DFT results

Crystal; Symmetry; Case; Method; Remark; Result
Be2MgP2 (11-20); P-3m1; 12.7 Å slab; HSEsol; -; calculated direct gap Eg,dir 1.639 eV
BaGeAs2; I-42d; (110) surface, 10.5 Å film; r²SCAN; -; calculated direct gap Eg,dir 1.383 eV
CdLiPSe4 (100); I-4; 6.2 Å slab; HSE06; -; calculated direct gap Eg,dir 3.140 eV
HfSSe; C2/m; nanosheet, 2L; HSE06+D3(BJ); -; "calculated direct gap Eg,dir 1.533 eV; harmonic average of the effective mass of holes over crystal directions 0.210 m0"
Sn5SSe4 (100); C2/m; 12.1 Å slab; HSE06; -; calculated direct gap Eg,dir 1.204 eV
Bi2Sb4Se4Te5; Cm; nanosheet, 1-layer slab; HISS; -; calculated direct gap Eg,dir 1.188 eV
InGeS3; C2/m; sheet, 2 layers; HSE06+D3(BJ); -; calculated direct gap Eg,dir 1.826 eV
Pb3MgS2Se2 (11-20); R3m; 4.1 Å slab; HISS+SOC; -; calculated direct gap Eg,dir 2.762 eV
Al4InAsSb4 (11-20); R3m; 4.3 Å slab; HISS; -; calculated direct gap Eg,dir 2.412 eV
B4PAsSb2; R3m; (11-20) surface, 3.5 Å film; HISS; -; calculated direct gap Eg,dir 2.403 eV
NaHClBr (010); Cm; 6.6 Å slab; GW (G0W0@r2SCAN); doubtful; calculated direct gap Eg,dir 8.168 eV
RhAsS; Pmn21; -; HSE06; -; calculated direct gap Eg,dir 1.789 eV